Simulation summary

Q: What does G0W0@r2SCAN give for Hf<sub>2</sub>As<sub>4</sub>O<sub>13</sub> in No. 4 (gap: G0W0)?
A: The calculated G0W0 direct quasiparticle gap is 5.71 eV.

Task: estimate the r2SCAN+U result for NiSbF<sub>5</sub> in No. 15.
Answer: volume per atom 14 Å^3/atom

Task: estimate the r²SCAN result for Ni<sub>3</sub>GaGe<sub>4</sub>Si (031) in No. 44 (non-spin-polarized).
Answer: surface energy 0.9 J/m2

Q: What does r²SCAN give for sodium metaaluminate in No. 61?
A: The magnetic moment is 0.0 μ_B/atom.

Task: estimate the r²SCAN result for GdFeO3-type BiRhO<sub>3</sub> (201).
Answer: surface energy 1.0 J/m2

Task: estimate the r2SCAN+U result for CoVO<sub>4</sub> (011) in No. 63 (on: anion).
Answer: H adsorption energy at an anion site -1.93 eV

Q: What does r²SCAN give for CsErS<sub>2</sub> (10-11) in No. 166?
A: The surface energy is 0.5 J/m2.

Task: estimate the HSE06 result for Mg2CdBe2Te5 in C2.
Answer: calculated E<sub>gap</sub> 3.0 eV

Task: estimate the HSE06 result for Mg<sub>2</sub>PdO<sub>4</sub> in No. 74.
Answer: calculated direct gap E<sub>g</sub>^dir 2.55 eV

Task: estimate the r2SCAN linear response, Monte Carlo result for Fe<sub>7</sub>Pd<sub>3</sub> in No. 12 (transition: Curie).
Answer: T<sub>C</sub> from linear-response J<sub>ij</sub> 1479 K

Measurements on BaBiO3 (C2/m) find a bulk modulus of 157 GPa (high-pressure X-ray diffraction).
Q: What does r2SCAN+rVV10 give for monoclinic barium bismuthate in No. 12?
A: The bulk modulus B is 124 GPa.

Q: What does HSE06 give for Gd<sub>25</sub>Mo<sub>3</sub>O<sub>48</sub> in No. 148?
A: The calculated E<sub>gap</sub> is 0.0 eV.

Task: estimate the r2SCAN+rVV10 result for Y<sub>2</sub>Th<sub>4</sub>SnSe<sub>12</sub> in No. 6.
Answer: ρ 7.40 g/cm³, energy relative to competing phases 63 meV/atom and E<sub>coh</sub> 5.53 eV atom⁻¹

Task: estimate the HSE06 result for CaHgMo2O8 in P-1.
Answer: calculated E<sub>gap</sub> 3.8 eV

Q: What does r2SCAN+U, scaled to measurement give for Sr2Ca2Be3(SO4)F12 in P-4?
A: The r2SCAN+U-derived photon energy of Mn(II) emission is 2.57 eV.

Task: estimate the r2SCAN+rVV10 result for AgMgBeAlTe4 in Pc.
Answer: energy relative to competing phases 18 meV/atom

Q: What does r²SCAN give for TlAlW2O8 in P-3m1?
A: The ρ is 6.07 g/cm³, the energy relative to competing phases is 18 meV/atom and the E<sub>coh</sub> is 6.06 eV atom⁻¹.

Task: estimate the r²SCAN result for Li<sub>2</sub>Ca<sub>6</sub>YMg<sub>2</sub>Co<sub>4</sub>MnSi<sub>8</sub>O<sub>32</sub> in No. 1.
Answer: E<sub>f</sub> -2.8 eV atom⁻¹

Task: estimate the r2SCAN+rVV10 result for Rh3Pt3Sn2Bi4 in C2/m.
Answer: E<sub>f</sub> -0.3 eV atom⁻¹

Task: estimate the r2SCAN+rVV10 result for Tl<sub>15</sub>Sr<sub>16</sub>AuBr<sub>32</sub>Cl<sub>16</sub> in No. 3.
Answer: volume per atom 33 Å^3/atom

Task: estimate the r²SCAN result for MgVO2 in P2/m.
Answer: volume per atom 10 Å^3/atom

Task: estimate the r2SCAN+rVV10 result for K<sub>2</sub>SiAs<sub>2</sub> in No. 72.
Answer: ρ 2.94 g/cm³, energy relative to competing phases -87 meV/atom and E<sub>coh</sub> 3.14 eV atom⁻¹

Task: estimate the r²SCAN result for ThB<sub>2</sub>C<sub>2</sub> in No. 127.
Answer: volume per atom 11 Å^3/atom

Task: estimate the HSE06 result for CsCuWTe4 in I-4.
Answer: calculated E<sub>gap</sub> 1.2 eV